crystal; case; theory; remark; result
*SiH₂N(CH₃)₂ → *SiHN(CH₃)₂ + *H over Mo(111); -; r²SCAN+rVV10//rev-vdW-DF2; not checked against measurements; energy change of the surface reaction, each species adsorbed on its own -0.20 eV
hydroxylated monoclinic ZrO₂(1̄11) with 4.5 bridging OH nm⁻²; "reaction Ru(tmm)(CO)3 → Ru(tmm)(CO)2* + CO (Ru(tmm)(CO)3 = tricarbonyl(trimethylenemethane)ruthenium) at a full inhibitor layer of butanethiol (bound by BuSH + OH* → C4H9S* + H2O; 3.0 per nm²), 1.33 nm² cell"; ωB97M-V//r²SCAN+rVV10; not checked against measurements; reaction energy from the separated reactants to the adsorbed products 0.86 eV
dissociation of adsorbed CH₃C(CH)CH₂ into adsorbed CH₂C(CH)CH₂ and H on the Al/Ir-terminated IrAl(110) surface; -; r²SCAN+rVV10//rev-vdW-DF2; not checked against measurements; energy change of the surface reaction, each species adsorbed on its own 0.20 eV
H-terminated Si(100)-(2×1), one H per dimer atom; "etch step F2(g) → F (on a further Si and a further Si) + F (on a further Si), with the surface's Si-Si parted (the first reaction of F2 near the Si-Ge back bond of (*Ge)(*Si)(*SiH)SiH; Ge in place of one of the site's Si neighbours), 1.18 nm² cell"; RPBE//r²SCAN+rVV10; not checked against measurements; reaction energy ΔE_r from the isolated reactants to the product -4.69 eV
reaction Ti(CH3CH(CH2)CH3)Cl3* + H* → TiCl3* + CH3CH(CH3)CH3* on Al-terminated γ-TiAl(110); -; r²SCAN+rVV10//rev-vdW-DF2; "this method puts whole depositions too far uphill; the energy of spin polarization is rev-vdW-DF2's; the slab's lower magnetic state isn't used"; energy change of the surface reaction, each species adsorbed on its own 0.22 eV
decomposition of adsorbed CCC to adsorbed C2 and adsorbed atomic carbon over the Si-terminated (011) surface of MnP-structured RhSi (lattice constants b < a < c); -; optB88-vdW//rev-vdW-DF2; not checked against measurements; energy change of the surface reaction, each species adsorbed on its own 0.92 eV
amorphous HfO₂ with 6.7 OH per 100 Å² of surface; "reaction [C4H9S]* + Hf(NMe2)4 → NMe2* + [C4H9S]Hf(NMe2)3 (Hf(NMe2)4 = tetrakis(dimethylamido)hafnium) at a full inhibitor layer of butanethiol (bound by BuSH + OH* → C4H9S* + H2O; 3.3 per nm²), less one molecule per cell,, 1.19 nm² cell"; ωB97M-V//r²SCAN+rVV10; "not checked against measurements; in the adsorbed product the ligand only bridges to the surface; one patch of a glass that a learned potential made"; reaction energy from the separated reactants to the adsorbed products -1.60 eV
dissociation of adsorbed PF₃ into PF₂* and F* on Si-terminated NiSi₂(111); -; RPBE//rev-vdW-DF2; not checked against measurements; energy change of the surface reaction, each species adsorbed on its own -0.94 eV